First-principles data

Crystal & Space group & Case & Method & Remark & Result & measured \\
\hline
LaBi2FeO6 & R3 & neutral Bi vacancy (site 1 of 2), 30-atom cell, from the pure elements & PBEsol & - & formation energy E_f 2.94 eV & - \\
alpha-MoO3 & Pnma & 2D slab, 2 monolayers & PBEsol & - & conduction band minimum below the vacuum level 6.56 eV & MoO3 (Pnma): electron affinity 6.4 eV \\
Sc4AlInN6 & C2/m & - & PET-OMAD-S+D3(BJ) (machine-learned potential) & - & formation energy -1.67 eV atom⁻¹ & - \\
Ge2NbTiO8 & C222 & - & PBEsol & - & a-axis length 5.300 Å; b lattice parameter 9.855 Å; lattice parameter c 5.299 Å; crystal density 4.968 g/cm³; mean NN distance 1.914 Å; mean nearest-neighbour (NN) distance of niobium for a coordination number of 6 1.997 Å & - \\
CdPbSeTe & P3m1 & (11-20) surface, 6.9 Å film & LAK & doubtful: it includes the strain energy of another functional's geometry & specific surface energy 0.18 J/m2 & - \\
In3Ga2AlAsN5 & P3m1 & - & PBEsol & - & crystal density 6.060 g/cm³; mean NN distance 2.051 Å; a-axis length 3.449 Å; lattice parameter c 34.90 Å; mean nearest-neighbour (NN) distance of arsenic for a coordination number of 4 2.393 Å; mean nearest-neighbour (NN) distance of nitrogen for a coordination number of 4 2.095 Å & - \\
Nb2Se3 & P21/m & (010) surface, 5.2 Å film & PBE & - & specific surface energy 0.67 J/m2 & - \\
NiCu2Al4 & R3m & - & MACE-MPA-0 (machine-learned potential) & - & G_Hill 38.29 GPa; Hill-averaged Young's modulus 102.5 GPa; C11 158.7 GPa; C12 87.84 GPa; C13 73.65 GPa; C33 164.5 GPa & - \\